First-principles data

compound, space group, method, remark, excess enthalpy over a mechanical mixture of Pn-3m Cu2O and Pn-3m Cu2Se [meV atom⁻¹]
Cu8SeO3, F-43m, PBEsol, doubtful: the cell and its end members may not have kept one structure, 100.4